Simulation summary

* Cs2NbVS4 [P-6m2]: PBEsol (remark: without LO-TO splitting) highest phonon wavenumber at q = 0 (without LO–TO splitting) 413 cm^-1
* CaZn2O3 [P3m1]: rigid-ion Morse (force field) (remark: without LO-TO splitting) highest phonon wavenumber at q = 0 (without LO–TO splitting) 693 cm^-1